When an Y vacancy defect adjacent to a Hf-for-Y substitution in cubic Y<sub>2</sub>O<sub>3</sub> (charge -1, spin 1/2, on the Y site with 6 O at a mean 2.28 Å and the Y site with 6 O at a mean 2.28 Å, about C1 symmetry, nucleus: O with 3 Y at 2.14 to 2.21 Å, 3.18 Å from the atom with the most spin) is calculated with r2SCAN on HSE06 geometries (remark: this charge is never the stable one), the quadrupolar coupling constant χ of oxygen-17 is -1.88 MHz and the site spin magnetisation (Voronoi-cell integration) is 0.043 electrons.
When a Si-for-Al substitution adjacent to a Mg-for-Al substitution in alpha-Al<sub>2</sub>O<sub>3</sub> (charge -1, spin 1/2, about C1 symmetry, nucleus: O with 1 Si at 1.73 Å and 3 Al at 1.89 to 2.09 Å, 1.73 Å from the atom with the most spin) is calculated with r2SCAN on HSE06 geometries (remark: this charge is never the stable one; the sign means little, as η is near 1), the quadrupolar coupling constant χ of oxygen-17 is -2.81 MHz.
When a Ni-for-Mg substitution in rocksalt MgO (charge 0, spin 1, about Oh symmetry, nucleus: O with 5 Mg at 2.10 Å and 1 Ni at 2.11 Å, 2.11 Å from the atom with the most spin, mean of 6 alike) is calculated with r2SCAN on HSE06 geometries, the quadrupolar coupling constant χ of oxygen-17 is -1.75 MHz and the site spin magnetisation (Voronoi-cell integration) is 0.052 electrons.
We ran HSE06 on vanadium (V, which isn't a vacancy) on Hf's site in HfSiO4 [I41/amd] (charge 0, spin 1/2, about D2d symmetry, nucleus: O with 1 Si at 1.62 Å and 2 Hf at 2.12 to 2.26 Å, 4.04 Å from the atom with the most spin, mean of 8 alike) (remark: the sign means little, as η is near 1) and found that its quadrupolar coupling constant χ of oxygen-17 is -2.84 MHz and its electric field gradient asymmetry parameter is 0.93.
When a Ta-for-Zr substitution adjacent to a Sr-for-Zr substitution in monoclinic ZrO<sub>2</sub> (charge -2, spin 1/2, about C1 symmetry, nucleus: O with 3 Zr at 2.07 to 2.36 Å and 1 Ta at 2.27 Å, 2.27 Å from the atom with the most spin) is calculated with PBEsol on HSE06 geometries (remark: the sign means little, as η is near 1), the quadrupolar coupling constant χ of oxygen-17 is -1.33 MHz.
When an O-for-N substitution adjacent to a Hf-for-Al substitution in w-AlN (charge +1, spin 1/2, about C1 symmetry, nucleus: O with 3 Al at 1.86 to 2.02 Å and 1 Hf at 2.13 Å, part of the defect, 2.13 Å from the atom with the most spin) is calculated with r2SCAN on HSE06 geometries, the quadrupolar coupling constant χ of oxygen-17 is -1.46 MHz and the site spin magnetisation (Voronoi-cell integration) is 0.093 electrons.
When F on O's site next to Zr on La's site in hexagonal La2O3 [P-3m1] (charge +1, spin 1/2, on the O site with 6 La at a mean 2.73 Å, about C1 symmetry, nucleus: O with 1 Zr at 2.16 Å and 3 La at 2.49 to 2.64 Å, 2.16 Å from the atom with the most spin) is calculated with r2SCAN on HSE06 geometries, the quadrupolar coupling constant χ of oxygen-17 is -0.69 MHz and the site spin magnetisation (Voronoi-cell integration) is 0.019 electrons.
When an O self-interstitial adjacent to a Zr-for-Hf substitution in monoclinic HfO<sub>2</sub> [P2<sub>1</sub>/c] (charge +1, spin 1/2, about C1 symmetry, nucleus: O with 1 O at 1.37 Å, 1 Zr at 2.18 Å and 2 Hf at 2.58 to 2.78 Å, part of the defect and with the most spin) is calculated with r2SCAN on HSE06 geometries (remark: this charge is never the stable one; the sign means little, as η is near 1), the quadrupolar coupling constant χ of oxygen-17 is 13.7 MHz.
We ran r2SCAN on HSE06 geometries on a N-for-O substitution adjacent to a N-for-O substitution in InGaZnO<sub>4</sub> [P2/m] (Ga and Zn ordered in rows, charge +1, spin 1/2, on the O site with 2 Ga and 2 Zn at a mean 1.99 Å and the O site with 2 Ga and 2 Zn at a mean 1.99 Å, about C2h symmetry, nucleus: O with 2 Ga at 1.87 to 1.93 Å and 2 Zn at 1.98 to 2.25 Å, 2.83 Å from the atom with the most spin, mean of 4 alike) and found that its quadrupolar coupling constant χ of oxygen-17 is -4.10 MHz and its site spin magnetisation (Voronoi-cell integration) is 0.008 electrons.
When a Mg-for-Ti substitution adjacent to a Mg-for-Ti substitution in rutile TiO<sub>2</sub> (charge -1, spin 1/2, about C1 symmetry, nucleus: O with 3 Ti at 1.90 to 2.01 Å, 2.53 Å from the atom with the most spin) is calculated with HSE06 (remark: this charge is never the stable one; the sign means little, as η is near 1), the quadrupolar coupling constant χ of oxygen-17 is 1.89 MHz and the electric field gradient asymmetry parameter is 0.92.
When a P-for-Si substitution in zircon (ZrSiO<sub>4</sub>) (charge -2, spin 1/2, about C1 symmetry, nucleus: O with 1 P at 1.83 Å and 2 Zr at 2.04 to 2.09 Å, 1.83 Å from the atom with the most spin) is calculated with r2SCAN on HSE06 geometries (remark: this charge is never the stable one; the sign means little, as η is near 1), the quadrupolar coupling constant χ of oxygen-17 is -2.92 MHz.
When C on O's site next to Sc on Hf's site in HfZrO4 [Pc] (polar orthorhombic phase, Hf and Zr in alternate (001) planes, charge +2, spin 1/2, on the O site with 1 Hf and 2 Zr at a mean 2.11 Å, about C1 symmetry, nucleus: O with 1 C at 1.41 Å, 2 Zr at 2.19 to 2.35 Å and 1 Hf at 2.25 Å, 1.41 Å from the atom with the most spin) is calculated with r2SCAN on HSE06 geometries, the quadrupolar coupling constant χ of oxygen-17 is -6.46 MHz and the site spin magnetisation (Voronoi-cell integration) is 0.063 electrons.
When a Ca-for-Sn substitution in cassiterite (SnO<sub>2</sub>) (charge +1, spin 3/2, about Cs symmetry, nucleus: O with 3 Sn at 2.04 to 2.12 Å, 2.8 Å from the atom with the most spin, mean of 2 alike) is calculated with r2SCAN on HSE06 geometries (remark: the ground state is unsure), the quadrupolar coupling constant χ of oxygen-17 is 5.70 MHz and the site spin magnetisation (Voronoi-cell integration) is 0.073 electrons.
We ran HSE06 on an Os-for-Si substitution in α-quartz SiO<sub>2</sub> [P3<sub>2</sub>21] (charge -1, spin 3/2, about C2 symmetry, nucleus: O with 1 Si at 1.60 Å and 1 Os at 1.94 Å, 1.94 Å from the atom with the most spin, mean of 2 alike) (remark: the sign means little, as η is near 1) and found that its quadrupolar coupling constant χ of oxygen-17 is -3.90 MHz and its electric field gradient asymmetry parameter is 0.98.
We ran DD-PBE0 on HSE06 geometries on an Ir-for-Zn substitution in wurtzite ZnO [P6<sub>3</sub>mc] (charge +1, spin 1, about Cs symmetry, nucleus: O with 3 Zn at 1.96 to 2.04 Å and 1 Ir at 2.01 Å, 2.01 Å from the atom with the most spin, mean of 2 alike) (remark: the sign means little, as η is near 1) and found that its quadrupolar coupling constant χ of oxygen-17 is -3.20 MHz.
We ran r2SCAN on HSE06 geometries on a Bi-for-Si substitution in Si<sub>2</sub>N<sub>2</sub>O [Cmc2<sub>1</sub>] (charge 0, spin 1/2, about C1 symmetry, nucleus: O with 1 Si at 1.63 Å and 1 Bi at 2.10 Å, with the most spin) (remark: the sign means little, as η is near 1) and found that its quadrupolar coupling constant χ of oxygen-17 is 4.12 MHz.
We ran r2SCAN on HSE06 geometries on Be on Ga's site next to Li on Ga's site in beta-Ga2O3 [C2/m] (charge -2, spin 1/2, on the Ga site with 4 O at a mean 1.84 Å and the Ga site with 6 O at a mean 2.00 Å, about C1 symmetry, nucleus: O with 3 Ga at 1.86 to 1.95 Å, 2.67 Å from the atom with the most spin) and found that its quadrupolar coupling constant χ of oxygen-17 is 4.70 MHz and its site spin magnetisation (Voronoi-cell integration) is 0.078 electrons.
We ran r2SCAN on HSE06 geometries on a N-for-O substitution adjacent to a N-for-O substitution in rutile GeO<sub>2</sub> [P4<sub>2</sub>/mnm] (charge 0, spin 1, about C2h symmetry, nucleus: O with 3 Ge at 1.88 to 1.90 Å, 2.47 Å from the atom with the most spin, mean of 2 alike) and found that its quadrupolar coupling constant χ of oxygen-17 is 7.38 MHz and its site spin magnetisation (Voronoi-cell integration) is 0.003 electrons.